DFT results

r2SCAN+rVV10 predicts that the reaction Ru(tmm)(CO)3 → C7H5O3Ru* + H* (by C-H scission; Ru(tmm)(CO)3 = tricarbonyl(trimethylenemethane)ruthenium) at a full inhibitor layer of methanesulfonic acid (bound by MeSO3H → CH3SO3* + ½ H2; 5.7 per nm²), less one molecule per cell, on Ru(0001) (clean surface) (simulation cell cross-section 1.57 nm²) (remark: the inhibitors move aside, over an unknown barrier) has a reacting C···H separation at the transition state of 1.75 Å, a reacting H···Ru separation at the transition state of 1.68 Å and a reacting C···Ru separation at the transition state of 2.06 Å.